Calculated properties

Task: estimate the HSE06 result for Zn2ScAlS5 [R3m].
Answer: computed band gap 2.76 eV

Q: What does r2SCAN give for Nb3Mo2C [Cmcm]?
A: The net moment is 0.00 μB per atom.

Q: What does r2SCAN give for the (01-12) surface of LiSr2HgSnBi [P3m1]?
A: The surface energy is 0.63 J/m².

Task: estimate the r2SCAN result for NbO-type MoN.
Answer: energy of formation -0.44 eV per atom
Experimentally, MoN (phase not stated) has a formation enthalpy of -17 kcal/mol.

Task: estimate the r2SCAN result for the (01-11) facet of Pt3AlO2 [P-3m1].
Answer: surface energy 1.69 J/m²

Task: estimate the r2SCAN result for TaPd2Ge3 [Pnma].
Answer: volume 16.6 Å³ per atom

Q: What does r2SCAN+rVV10 give for TiSeF8 [P-421c]?
A: The volume is 14.6 Å³ per atom.

Q: What does r2SCAN+U give for LaCoInO5 [R3] (remark: the magnetic order is undecided)?
A: The largest atomic moment is 1.24 μB, the magnetisation is 0.06 T and the lead of parallel spins over the best other order is 0.0 meV per magnetic atom.

Task: estimate the r2SCAN+U result for Lu2MnO4 [Pbca].
Answer: energy of formation -3.32 eV per atom

Task: estimate the r2SCAN result for Ca2ScS3 [P-3m1].
Answer: net moment 0.00 μB per atom

Task: estimate the r2SCAN+rVV10 result for NbSe [C2/m].
Answer: volume 19.2 Å³ per atom

Q: What does r2SCAN give for Cu2InGaS4 [I-4]?
A: The shear modulus is 32 GPa and the Young's modulus is 85 GPa.

Task: estimate the r2SCAN+rVV10 result for Mn6CN2 [Pnnm].
Answer: computed band gap 0.00 eV

Task: estimate the r2SCAN result for the (110) surface of Zn2CrN3 [Cmc21].
Answer: surface energy 1.59 J/m²

Task: estimate the PBEsol result for Fe4N [Cmce].
Answer: density 7.89 g/cm³, energy above competing phases 38 meV/atom and states at Fermi level 1.05 per eV per atom
In the lab, Fe4N (roaldite, γ', Pm-3m) shows a density of 7.21 g/cm³.

Q: What does r2SCAN+rVV10 give for CdFe2S4 [I-42m]?
A: The shear modulus is 17 GPa and the Young's modulus is 45 GPa.

Q: What does r2SCAN give for MnAlSi2 [Cmcm]?
A: The energy of formation is -0.15 eV per atom.

Task: estimate the r2SCAN result for ErCoGe [P63mc] (remark: 4f moments left out).
Answer: largest atomic moment 1.59 μB, magnetisation 0.00 T, size of the spin polarisation at Fermi level 0.00 % and lead of parallel spins over the best other order -50 meV per magnetic atom

Task: estimate the r2SCAN result for Mn22CuB6 [Fm-3m].
Answer: density 6.96 g/cm³, cohesive energy 4.03 eV/atom and states at Fermi level 0.555 per eV per atom

Task: estimate the r2SCAN result for Gd2TaO5 [Cm].
Answer: volume 14.0 Å³ per atom

Q: What does r2SCAN give for NaPbNdIrO6 [P21] (remark: 4f levels left out)?
A: The computed band gap is 0.50 eV.

Task: estimate the r2SCAN+U result for swedenborgite BaCaCo4O7.
Answer: net moment 0.15 μB per atom

Task: estimate the r2SCAN result for the (001) surface of Ta3Te [P21/m].
Answer: work function 4.52 eV

Task: estimate the r2SCAN+rVV10 result for Sc3AsO6 [P3].
Answer: density 3.90 g/cm³, energy above competing phases 53 meV/atom and cohesive energy 6.49 eV/atom